Simulation summary

face-centered cubic palladium | MACE-MPA-0 (machine-learned potential) | Hill shear modulus: 46.28 GPa | VRH-averaged elastic modulus E: 125.1 GPa | elastic modulus C11: 170.7 GPa | elastic modulus C12: 125.5 GPa | elastic modulus C44: 74.47 GPa | ω_max(Γ) of the simulation cell: 194.3 cm⁻¹ [experiment: shear modulus = 43 GPa (polycrystal, 298 K, coarse-grained, ultrasonic), Young's modulus = 117 GPa (99.5% purity), C11 = 227 GPa (fcc, 300 K), C12 = 176 GPa (cubic, single crystal), C44 = 71.2 GPa (0 K, adiabatic)]
K6Cl5Br (#10) | GGA-PBE | Hill shear modulus: 9.12 GPa | VRH-averaged elastic modulus E: 23.11 GPa | Poisson's ratio (Voigt–Reuss–Hill average): 0.266 | longitudinal sound speed in the polycrystalline material: 3.723 km s⁻¹ | transverse sound velocity v_t of the polycrystalline aggregate: 2.101 km s⁻¹
GaIn3Se2S2 (#156) | PBE+D3(BJ) | Hill shear modulus: 16.48 GPa | VRH-averaged elastic modulus E: 41.81 GPa | elastic modulus C11: 75.28 GPa | elastic modulus C12: 23.86 GPa
BaSrZnTeO6 (F-43m) | GGA-PBE (remark: doubtful) | Hill shear modulus: 54.03 GPa | VRH-averaged elastic modulus E: 139.6 GPa | Poisson's ratio (Voigt–Reuss–Hill average): 0.292 | longitudinal sound speed in the polycrystalline material: 5.502 km s⁻¹ | transverse sound velocity v_t of the polycrystalline aggregate: 2.983 km s⁻¹ | Debye temperature derived from elastic moduli: 410.6 K
SnIn2MgN4 (#6) | GGA-PBEsol | Hill shear modulus: 55.79 GPa | VRH-averaged elastic modulus E: 146.4 GPa | ω_max(Γ) of the simulation cell: 630.2 cm⁻¹
NbTaLi2O6 (#146) | MACE-MPA-0 (machine-learned potential) | Hill shear modulus: 68.49 GPa | VRH-averaged elastic modulus E: 169.2 GPa | formation energy referenced to the R3c phases of LiTaO3 and LiNbO3: -5.429 meV/atom | Poisson's ratio (Voigt–Reuss–Hill average): 0.235 | longitudinal sound speed in the polycrystalline material: 5.836 km s⁻¹ | transverse sound velocity v_t of the polycrystalline aggregate: 3.435 km s⁻¹
BaCuRuAs2 (I-4m2) | MACE-MPA-0 (machine-learned potential) | Hill shear modulus: 26.56 GPa | VRH-averaged elastic modulus E: 69.46 GPa | elastic modulus C11: 97.40 GPa | elastic modulus C12: 33.24 GPa | elastic modulus C13: 49.74 GPa | elastic modulus C33: 81.31 GPa
RuNiSi2 (P21) | GGA-PBEsol (remark: doubtful) | Hill shear modulus: 104.2 GPa | VRH-averaged elastic modulus E: 272.2 GPa | Poisson's ratio (Voigt–Reuss–Hill average): 0.306 | longitudinal sound speed in the polycrystalline material: 7.045 km s⁻¹ | transverse sound velocity v_t of the polycrystalline aggregate: 3.727 km s⁻¹ | Debye temperature derived from elastic moduli: 542.6 K
NbTiGe4 (#22) | SevenNet-0 (machine-learned potential) | Hill shear modulus: 51.20 GPa | VRH-averaged elastic modulus E: 135.7 GPa
InScO3 (#161) | DFT-LDA | Hill shear modulus: 72.32 GPa | VRH-averaged elastic modulus E: 192.0 GPa | ω_max(Γ) of the simulation cell: 643.3 cm⁻¹ | formation energy referenced to the R-3c phases of In2O3 and Sc2O3: 24.75 meV/atom | Poisson's ratio (Voigt–Reuss–Hill average): 0.327 | longitudinal sound speed in the polycrystalline material: 6.977 km s⁻¹
AlGaInAs3 (#156) | GFN1-xTB (tight binding) | Hill shear modulus: 17.54 GPa | VRH-averaged elastic modulus E: 47.98 GPa | elastic modulus C11: 92.26 GPa | elastic modulus C12: 45.78 GPa | elastic modulus C13: 42.61 GPa | elastic modulus C33: 96.86 GPa
SnCdTe3 (#160) | PET-OMat-S (machine-learned potential) | Hill shear modulus: 10.91 GPa | VRH-averaged elastic modulus E: 30.16 GPa | elastic modulus C11: 58.90 GPa | elastic modulus C12: 34.40 GPa | elastic modulus C13: 33.98 GPa | elastic modulus C33: 59.78 GPa
AlInScBP4 (#8) | PET-OMat-S (machine-learned potential) | Hill shear modulus: 40.05 GPa | VRH-averaged elastic modulus E: 100.9 GPa | ω_max(Γ) of the simulation cell: 625.8 cm⁻¹ | Poisson's ratio (Voigt–Reuss–Hill average): 0.260 | longitudinal sound speed in the polycrystalline material: 5.896 km s⁻¹ | transverse sound velocity v_t of the polycrystalline aggregate: 3.358 km s⁻¹
Hg2SSe (#156) | GGA-PBE (remark: doubtful) | Hill shear modulus: 13.46 GPa | VRH-averaged elastic modulus E: 36.80 GPa | elastic modulus C11: 64.53 GPa | elastic modulus C12: 40.96 GPa | elastic modulus C13: 31.69 GPa | elastic modulus C33: 77.26 GPa
Al2GaLi3O6 (#12) | SevenNet-0 (machine-learned potential) | Hill shear modulus: 73.37 GPa | VRH-averaged elastic modulus E: 184.4 GPa | Poisson's ratio (Voigt–Reuss–Hill average): 0.257 | longitudinal sound speed in the polycrystalline material: 7.608 km s⁻¹ | transverse sound velocity v_t of the polycrystalline aggregate: 4.352 km s⁻¹ | Debye temperature derived from elastic moduli: 702.9 K
TiSc3N4 (#221) | SevenNet-0 (machine-learned potential) | Hill shear modulus: 100.4 GPa | VRH-averaged elastic modulus E: 259.2 GPa | ω_max(Γ) of the simulation cell: 439.2 cm⁻¹ | formation energy referenced to the Fm-3m phases of ScN and TiN: 13.50 meV/atom | Poisson's ratio (Voigt–Reuss–Hill average): 0.291 | longitudinal sound speed in the polycrystalline material: 8.699 km s⁻¹